compound & case & functional & remark & Zr 4d character of the excess-electron orbital in the fragmented anion [%] & Zr 5s character of the excess-electron orbital in the fragmented anion [%] & O 2p character of the excess-electron orbital in the fragmented anion [%] & RMS radius of the excess-electron orbital in the fragmented anion [Å] \\
\hline
gaseous Zr(OMe)4(OH2) & name: aquatetramethoxozirconium & ωB97M-V//ωB97X-D3(BJ) & the ion is at best metastable & 62 & 30 & 5 & 1.9 \\